atomic O adsorbed on Rh(111) precovered with 1.9 acac per nm² (1.57 nm² cell, acac: acetylacetonate) was studied in rev-vdW-DF2, where its minimum adsorbate–surface O–Rh distance equals 1.98 angstrom.